Simulation summary

compound & symmetry & theory & formation enthalpy [eV/atom] \\
\hline
BeFeN2 & I-42d & r²SCAN & -0.36 \\